gas-phase dissociative electron attachment e⁻ + Ru(allyl)2(CO) → Ru(allyl)(CO) + allyl⁻
functional: r²SCAN-D4//ωB97X-D3(BJ)
remark: not checked against measurements
thermochemical threshold Eth(0 K): 2.49 eV

β-Si3N4(0001) with 6.0 NH2 and 6.0 NH per nm², etch step (*N)2(*NH)SiF + H2S(g) → (*N)2SiF(SH)···*NH2 (H2S adding across the Si-N back bond (to *NH)), 1.50 nm² cell
functional: r²SCAN+rVV10
ZPE correction to Ea (adsorbed state → TS): 0.09 eV
zero-point correction to the barrier measured from the separated reactants: 0.13 eV
change in zero-point energy upon adsorption, before reaction: 0.05 eV
zero-point energy difference, product minus isolated reactants: 0.16 eV

hydrogenated amorphous silicon nitride (SiN:H) with 20% H (modelled as Si44N62H26), reaction Si-N + H2 → Si-H + H-N of one molecule with one Si-N bond, mean over 3 typical bonds
functional: r²SCAN+rVV10
remark: this method missed its lab check on reaction energies; the glass is a bond-switching model; at some sites the attacked bond doesn't fully break
overall reaction energy from the free gas molecule and guest-free glass to the product (negative if downhill): 1.69 eV

GaF3(01-12) with an extra GaF3 formula unit, reaction Ga* + F* + HCl(g) → GaCl* + HF(g) at the added Ga atom (originally bonded to 6 F), 2.01 nm² cell
functional: RPBE//r²SCAN+rVV10
remark: not checked against measurements
reaction energy of ligand uptake: -0.33 eV

niobium [Im-3m], edge dislocation with Burgers vector 1/2⟨111⟩, Burgers vector 1/2⟨111⟩, line along ⟨112⟩, glide plane (110), dipole array with cores 25 Å apart
functional: RPBE on PBEsol geometries
remark: not checked against measurements
dislocation line energy (core + elastic): 0.612 eV/Å

Rh2Si [Pnma], Rh–Si vacancy pair
functional: PBEsol + transition-state theory with r²SCAN vibrations
remark: the same calculation in r2SCAN missed its lab check on diffusion in compounds; a lower path may exist
log10 of the defect diffusion coefficient along the b axis in cm²/s at 300 °C: -11.6

InGaZnO4 (R3m) with Sn on 25% of the In sites (3.1×10²¹ cm⁻³), crystal with Ga and Zn in separate layers, periodic array of neutral dopants, at the undoped r2SCAN lattice, no spin-orbit coupling
functional: TASK on r²SCAN geometries
remark: the same calculation in HSE06 missed its lab check
calculated energy gap change due to doping, between the band edges of host character: -0.390 eV

a-InGaZnO (In:Ga:Zn = 2:1:1), O atom (bonded to 3 In at 2.08 to 2.12 Å), defect-free, quenched sample 5
functional: LAK on r²SCAN geometries
remark: such values missed their lab check; a learned potential made the glass
¹⁷O quadrupole coupling constant (C_Q): 5.17 MHz

amorphous InGaZnO4 (cooled at 3 K/ps), Zn atom (bonded to 4 O; 3.51 Å from the defect) at interstitial H (charge -1; as H on metal; nearest metals Zn at 1.8 Å, In at 1.9 Å, Zn at 2.5 Å, In at 3.4 Å and Zn at 3.5 Å)
functional: r2SCAN
remark: not checked against measurements; a learned potential made the glass; usually not the lowest form at this charge; includes a lasting rearrangement of the glass; without the cell's charged background, about 0.2 eV higher per unit of positive charge; with the core hole its sign may differ
initial-state contribution to the Zn 1s binding energy shift from the average over Zn atoms in the defect-free film: -0.04 eV
Zn 1s BE shift (initial state only, same atom, defective minus pristine): 0.10 eV

La3Ru8B6 [Fmmm], r2SCAN structure, axes a < b < c
functional: HSE06 + Boltzmann transport with a constant mean free path
remark: the same calculation in r2SCAN missed its lab check
apparent charge-carrier density from the modulus of the mean Hall constant at 295 K: 12.3 ×10²² cm⁻³
Hall mobility per nm of mean free path at 295 K: 0.273 cm²/(V s)

F-covered α-cristobalite SiO2(101), 4.9 F per nm², etch step (*O)2SiF2 + HF(g) + H2O(g) → (*O)SiF3 + *OH + H2O(g) (HF breaking the Si-O back bond, with H2O as the proton's relay; once the site has reacted with 1 HF), 1.63 nm² cell
functional: RPBE//r²SCAN+rVV10
remark: not checked against measurements; a better way to the gas may need less
product desorption energy: 0.16 eV

a-InZnO (In:Zn = 1:3), O atom (bonded to 2 In and 2 Zn; 3.18 Å from the defect) at an O vacancy (charge 0; the missing O was bonded to 2 In and 1 Zn; nearest metals Zn at 1.6 Å, In at 1.9 Å, In at 2.3 Å, Zn at 2.7 Å and Zn at 3.1 Å)
functional: r2SCAN
remark: such values missed their lab check; a learned potential made the glass; it may ionize in a larger cell; the sign means little, as η is near 1
¹⁷O quadrupole coupling constant (C_Q): -1.15 MHz
EFG asymmetry parameter η: 0.99

SrTiO3 (perovskite), (001) film clamped to the lattice of SrNbO3, space group Ima2, pseudocubic axes a ≤ b, single domain at 0 K and fixed strain
functional: PBEsol
remark: the same calculation in r2SCAN+rVV10 missed its lab check; the cell is polar, so this may be a frozen ferroelectric's response; omits the quantum motion that keeps real SrTiO3 non-polar
out-of-plane differential permittivity averaged over fields from −1 to +1 MV/cm: 68.1
out-of-plane induced polarization at 1 MV/cm: 5.94 μC cm⁻²
energy-storage density W at 1 MV/cm normal to the film: 2.93 J/cm³

AlCl3 on bare (11-20)-oriented 4H-SiC, coverage 0.93 per nm², intact
functional: RPA+rSE@PBEsol//r²SCAN+rVV10
remark: not checked against measurements; counts from the monomer, though the vapour can be largely dimers
Ead (negative values indicate attraction to the surface): -3.47 eV

reaction Ni(Me-amd)* + H* → Ni* + HMe-amd* on Ni(111), HMe-amd: N,N'-dimethylacetamidine, Me-amd: N,N'-dimethylacetamidinate
functional: harmonic transition-state theory on optB88-vdW//rev-vdW-DF2
remark: the same calculation in rev-vdW-DF2 missed its lab check on barriers
log10(kf/s⁻¹) at 200 °C, per site at unit coverages: 1.3
log10(kf/s⁻¹) at 300 °C, per site at unit coverages: 3.5
log10(kf/s⁻¹) at 400 °C, per site at unit coverages: 5.0
log10(k_rev/s⁻¹) at 300 °C, per site at unit coverages: 9.6

Al-decorated Σ11 (332)[1-10] STGB of FCC Cu, substituting for Cu, 3.34 solute atoms per nm²
functional: PBEsol + Landauer transport
remark: the same calculation in r2SCAN missed its lab check on pure metals' clean boundaries; may not be converged
excess specific resistance relative to the clean boundary: 0.028 fΩ m²
resistance–area product (RA): 0.210 fΩ m²
average electron reflection coefficient: 19.1 %
Landauer conductance divided by cross-sectional area: 0.9081 ×10¹⁵ S/m²

bare W(110) surface, reaction Ru(acac)2(CO)2 → C12H13O6Ru* + H* (by C-H scission; Ru(acac)2(CO)2 = bis(acetylacetonato)dicarbonylruthenium), 1.48 nm² cell
functional: rev-vdW-DF2//r²SCAN+rVV10
remark: r2SCAN+rVV10 missed its lab check on barriers; a lower path may exist
ETS relative to the separated reactants: -3.62 eV

missing oxygen atom in amorphous In-Ga-Zn oxide with In, Ga and Zn in the atomic ratio 4:2:3, 168-atom sample no. 1
functional: r2SCAN
remark: a learned potential made the glass; not checked against measurements
average energy across every O site after local relaxation only, relative to the most stable form found, +2 charge state: 1.34 eV
spread (standard deviation) of the site energies over all O sites in charge state +2, each locally relaxed: 0.58 eV

thermal ALD of TiAl on Al-terminated γ-TiAl(110) from TiCl4, then Al(C2H5)3, doses: 10 Pa for 2 s then 100 Pa for 10 s, with 5 s purges
functional: a mean-field microkinetic model on r²SCAN+rVV10//rev-vdW-DF2 (worse than guessing on published processes)
remark: this model missed its lab check; saturation is unsure, as dense layers rebuild the surface; the slab's lower magnetic state isn't used; no growth of TiAl, with solid TiC favoured; that may be false, as this functional puts deposition too far uphill; not yet steady
net Al loading per cycle at T = 100 °C: 0.00 atoms/nm²
net Ti loading per cycle at T = 100 °C: 0.012 atoms/nm²

tantalum disilicide [P6222], off-center O on the Si site
functional: PBEsol
remark: not checked against measurements
formation energy above that of the most favorable O site, at the Ta-rich extreme where the formation energy of a native defect falls to zero: 0.00 eV
formation energy above that of the most favorable O site, at the Si-rich extreme where the formation energy of a native defect falls to zero: 3.14 eV
defect formation energy relative to the lowest-energy O site, with chemical potentials halfway between their extremes: 0.35 eV

vacancy-compensated Gd-doped ZrO2 in the antipolar Pbca structure, 6.25% Gd on cation sites, 1.56% V_O on O sites, clamped to the polar phase's (001) plane at -2% biaxial strain, in its own lowest orientation, one quasi-random Zr30Gd2O63 cell
functional: r²SCAN+rVV10
remark: not checked against measurements
relative energy with respect to the ferroelectric Pca2_1 film: -39.4 meV per formula unit

Cl-covered Si(001)-2×1 with rebonded SB steps, reaction GeH4(g) + Cl* → H* + GeH3Cl(g) (exchange with a surface group; the two bonds swap partners) at a surface Si atom that is rebonded to a step, 4.73 nm² cell
functional: transition-state theory on HSE06-D3(BJ)//r²SCAN+rVV10
remark: not checked against measurements
log10 of the rate constant in s⁻¹ from the adsorbed state at 800 °C: 4.4

CHNC(ads) → CH(ads) + CN(ads) on Mo(111)
functional: r²SCAN+rVV10//rev-vdW-DF2
remark: not checked against measurements
ΔE_rxn (species adsorbed separately): -1.08 eV

the aqueous reaction H2SO4 + Al(OH)2(OAl(OH)2(H2O))(H2O) → S(O)2(OH)(OAl(OH)2(H2O)) + Al(OH)3(H2O), undissociated molecules at 1 mol/L in pure water, no explicit solvent
functional: r²SCAN-D4/SMD//B3LYP-D4
remark: checked against only a few measurements
reaction free energy at 25 °C: -11.4 kJ/mol